First-principles data

Formula  Symmetry  Case  Theory  Remark  VBM depth below vacuum [eV]
Bi<sub>2</sub>STeI<sub>2</sub>  Pm, No. 6  two-dimensional structure, 1-layer  r2SCAN+D3(BJ)  doubtful  6.36